First-principles data

Within HSE06, Zn on Hf's site near the interface of amorphous HfO2 on amorphous InGa3Zn2O8 (1.7 Å into the amorphous HfO2 from interface 1, at a site bonded to 6 O) (remark: one site in one model; a metastable level; not converged with the cell's size; this method missed its lab check) is found to have a transition level above valence band of amorphous InGa3Zn2O8 (-1/-2) of 1.65 eV, a transition level below conduction band of amorphous InGa3Zn2O8 (-1/-2) of 1.21 eV, a transition level above valence band of amorphous HfO2 (-1/-2) of 1.10 eV and a transition level below conduction band of amorphous HfO2 (-1/-2) of 4.45 eV.
O-site N near the a-Al2O3/a-InGa3Zn2O8 interface (1.2 Å into the amorphous Al2O3 from interface 1, at a site bonded to 2 Al + 1 Ga) was studied in TASK (remark: one site in one model; the glass itself may hold the carrier; not converged with the cell's size; the same calculation in HSE06 missed its lab check), where its transition level above valence band of amorphous InGa3Zn2O8 (+1/0) equals 0.62 eV.